Simulation summary

| compound | symmetry | system | functional | remark | substitution energy [eV] |
|---|---|---|---|---|---|
| In2Ga3Sb5 | #22 | As_{Sb} defect (next to 4 Ga and 2 Sb), 1-in-15 replacement | DFT (r2SCAN) | - | 0.0 |
| delta′-dititanium nitride | - | Na_{Ti} defect, 1-in-20 replacement | r2SCAN+D3(BJ)+SOC | doubtful: it includes the strain energy of another functional's geometry | 3.5 |
| anti-CdI2-type ditantalum carbide | - | Re_{Ta} defect, 1-in-18 replacement | r2SCAN+D3(BJ)-ATM | - | 1.4 |
| Au5In3 | Cmcm | Zn substituting for In (7-fold site), 1 in 12 | vdW-DF-C09 | doubtful: it includes the strain energy of another functional's geometry | -0.1 |
| Nb4O5 | #137 | Fe_{Nb} defect, 1-in-16 replacement | DFT (r2SCAN) | doubtful: the cells may be in different spin or electronic states, so their differences needn't come from the stated change | 2.4 |
| Ga6P3AsSb2 | #156 | Sn_{Sb} defect (site 2 of 2), 1-in-6 replacement | DFT (r2SCAN) | - | 0.7 |
| MnPt8 | #139 | Co_{Pt} defect (next to 1 Mn and 11 Pt), 1-in-24 replacement | MACE-MPA-0 (machine-learned potential) | - | 0.1 |
| Hf5Ti2C7 | #2 | Na_{Hf} defect (site 3 of 3), 1-in-10 replacement | DFT (r2SCAN) | - | 7.1 |
| HfTaSe3Te | #156 | I_{Te} defect, 1-in-4 replacement | MACE-MPA-0 (machine-learned potential) | doubtful: it includes the strain energy of another functional's geometry | -0.8 |
| In7GaAs8 | #119 | Al_{In} defect (site 3 of 3), 1-in-14 replacement | hybrid DFT (HSE06) | doubtful: it includes the strain energy of another functional's geometry | -0.6 |
| Ag3Ga2AlSe6 | I-4 | Ge substituting for Ga (site 2 of 3), 1 in 4 | PET-OMat-S (machine-learned potential) | - | 1.4 |
| In4Te2SeS | #160 | Bi_{Te} defect (site 1 of 2), 1-in-8 replacement | optPBE-vdW | - | 1.3 |
| Nb4Al3 | #65 | Zn_{Al} defect, 1-in-12 replacement | DFT-PBEsol | - | 0.2 |
| BiAlO3 | P4mm | Cd substituting for Al, 1 in 8 | hybrid DFT (HSE06) | doubtful: it includes the strain energy of another functional's geometry | 7.5 |
| A15 Ti3Ir | Pm-3n | Mo substituting for Ir, 1 in 8 | MS1 | doubtful: it includes the strain energy of another functional's geometry | 2.8 |
| TlSe-type InGaTe2 | - | Cd_{In} defect, 1-in-8 replacement | SOGGA11 | doubtful: it relaxed to a cell whose proportions differ from the given one's by over 8% | 0.2 |